Calculated properties

formula; symmetry; system; functional; remark; calculated band gap [eV]; measured
CsLaTe2; C2/m; -; r2SCAN meta-GGA; -; 2.0; -
Sc₅GeTe₄; I4/m; -; HSE06 hybrid DFT; -; 0.0; -
ceria (CeO₂); -; (110) surface, 9.5 Å film; HSE06 hybrid DFT; -; 3.2; bulk CeO2 (Fm-3m): band gap 3.2 eV (approximate value)
MgZr2As2; P4/mbm; (100) surface, 14.6 Å film; DFT (PBEsol); -; 0.0; -
InGaBi2; I-42d; (110) surface, 6.9 Å film; HSE06 hybrid DFT; -; 0.4; -
NaCd₂InS₄ (sodium cadmium indium sulfide); I4̄2m; (100) surface, 15.1 Å film; HSE06 hybrid DFT; -; 2.2; -
Ca₃Ag₃PSb₂; P6̄2m; -; DFT-LDA; -; 0.0; -
intermetallic CoCu₃Al; I4mm; -; HISS; -; 0.0; -
Ti4RuPd; P4/mmm; -; vdW-DF; -; 0.0; -
CaTl2I4; C2/m; (100) surface, 19.6 Å film; TM; doubtful: the cells may differ in a second way, such as a distortion that only some of them made, so their differences needn't come from the stated change; 2.9; -
Sn₃Ge₃Si₂C₄; P1; -; HSE06 hybrid DFT; -; 0.0; -
Na₃H₂I; -; (100) film, about 9 Å thick (on the ordered crystal's own axes); DFT-LDA; -; 3.2; -
intermetallic Pd₂CuIn; I4/mmm; -; HSE06 hybrid DFT; -; 0.0; -
LaCu2P2; P4/nmm; (100) surface, 8.4 Å film; r2SCAN meta-GGA; -; 0.0; -
Ag₂HgGeS₃Te; Cm; (010) surface, 12.0 Å film; HSE06 hybrid DFT; -; 1.7; -
intermetallic BaAgSn; P4/nmm; (100) surface, 7.3 Å film; HSE06 hybrid DFT; -; 0.0; -
Sc3Pt2Ga3; -; (10-10) film, about 12 Å thick (on the ordered crystal's own axes); HISS; -; 0.0; -
W2IrRh; I4/mmm; -; HSE06 hybrid DFT; -; 0.0; -
Na₃Ba₃As₂Bi; P6̄2m; -; HSE06 hybrid DFT; -; 1.3; -
CuHgSI; Pna2₁; (010) surface, 4.2 Å film; HISS; -; 3.2; -
BaCuAs; P213; (001) surface, 16.5 Å film; HSEsol; -; 1.3; -
Sc₂Se (scandium selenide); -; (100) film, about 7 Å thick, with Lu for the outermost Sc; HSE06 hybrid DFT; -; 0.0; -
gadolinium phosphide (GdP); Fm3̄m; (001) surface, 11.3 Å film; DFT-LDA; -; 0.0; -
cobalt digermanide (CoGe₂); -; (100) film, about 7 Å thick; HISS+SOC; -; 0.0; -
intermetallic Ca₃Mg₄Y₂; P3̄m1; (101̄1) surface, 12.9 Å film; HSE06 hybrid DFT; -; 0.0; -
intermetallic TiPtCu₂; P2₁/m; -; HSE06 hybrid DFT; -; 0.0; -
intermetallic LaIrIn₂; Cmcm; (001) surface, 12.2 Å film; HSE06 hybrid DFT; -; 0.0; -
Cs2NiCl5; I4mm; (100) surface, 10.8 Å film; HSE06 hybrid DFT; -; 1.7; -
ordered K₂.₅Li₀.₅As; R3̄m; -; HSE06 hybrid DFT; -; 1.0; -
Sc4CP2; Pbam; -; HSEsol; -; 0.0; -
CsAuTe (cesium gold telluride); Pmma; (001) surface, 7.3 Å film; HSE03+SOC; -; 1.7; -
In₃AlGaP₅ (indium aluminum gallium phosphide); C222₁; -; HSE06 hybrid DFT; -; 2.0; -